Simulation summary

monoclinic (P21/c) HfO2 with Sr on 3.12% of the cation sites and compensating vacancies on 1.56% of the O sites (clamped to the polar phase's (001) plane at +1% biaxial strain, in its own lowest orientation, one quasi-random Hf31SrO63 cell) was studied in r2SCAN+rVV10, where its mean Sr charge state from Bader partitioning, positive for electron loss equals 1.59 e, its mean Hf charge state from Bader partitioning, positive for electron loss equals 2.72 e and its mean O charge state from Bader partitioning, positive for electron loss equals -1.36 e.
Within r2SCAN+rVV10, the tetragonal (P42/nmc) phase of ZrO2 doped with Sr on 3.12% of cation sites, with 1.56% of the O sites vacant for charge compensation (coherent with the (111) plane of the polar phase at -1% biaxial strain, in its own most stable orientation, one SQS supercell (Zr31SrO63)) is found to have a mean Sr charge state from Bader partitioning, positive for electron loss of 1.59 e, a mean Zr charge state from Bader partitioning, positive for electron loss of 2.69 e and a mean O charge state from Bader partitioning, positive for electron loss of -1.35 e.
Sr-doped monoclinic Hf0.5Zr0.5O2 (P21/c) with Sr on 3.12% of cation sites and charge-compensating vacancies on 1.56% of O sites (coherent with the (001) plane of the polar phase at +2% biaxial strain, in its own most stable orientation, one SQS supercell (Zr16Hf15SrO63)) was studied in r2SCAN+rVV10, where its mean Sr charge state from Bader partitioning, positive for electron loss equals 1.59 e, its mean Hf charge state from Bader partitioning, positive for electron loss equals 2.72 e, its mean Zr charge state from Bader partitioning, positive for electron loss equals 2.68 e and its mean O charge state from Bader partitioning, positive for electron loss equals -1.35 e.
Within r2SCAN+rVV10, vacancy-compensated ZrO2:Sr (space group P42/nmc, 6.25 at.% Sr on a cation basis, 3.12% of O sites empty, dopants successively filling neighboring cation planes ⊥ b of the polar phase) (σ = 0, Zr30Sr2O62 supercell) is found to have a mean Sr charge state from Bader partitioning, positive for electron loss of 1.60 e, a mean Zr charge state from Bader partitioning, positive for electron loss of 2.69 e and a mean O charge state from Bader partitioning, positive for electron loss of -1.35 e.